compound, space group, case, method, remark, surface energy γ [J/m^2]
CaPdGa₂Ge(100), I4mm, 6.2 Å thin film, PBEsol+SOC, doubtful: it includes the strain energy of another functional's geometry, 1.04
tetragonal U₃Si(101), -, 9.7 Å thin film, HSE, doubtful: it includes the strain energy of another functional's geometry, 1.80